Y5Co2Cu intermetallic (Fmmm), neutral B interstitial (B_i), 32-atom supercell, referenced to the pure elements; hybrid DFT (HSE06) (remark: doubtful: it includes the strain energy of another functional's geometry); ΔEf: -0.23 eV
strontium copper oxide (SrCu2O3) (Cmmm), substitutional F impurity at the O site (FO) (3-fold site), 1/18 substitution; DFT (r2SCAN); cell length a: 3.965 Å; b-axis length: 11.48 Å; unit-cell parameter c: 3.497 Å; doped-site bond distance d_avg, averaged over the 3 nearest neighbours: 2.089 Å; per-atom volume change ΔV/V0: 0.587 %